Computed values

With HSE06+D3, we obtain for C16H10ZnN4O2 [P-1] (-1.2% strain applied along the [100] axis) a calculated minimum direct band gap of 3.495 eV, a strain energy per atom of 0.133 meV atom⁻¹ and a uniaxial stress (tension positive) of -0.033 GPa.
Calculations on Cd5SSeTe3 [R3m] (biaxially strained by +4.5% in the (0001) plane, cell otherwise fixed) with TM yield a calculated minimum direct band gap of 0.381 eV.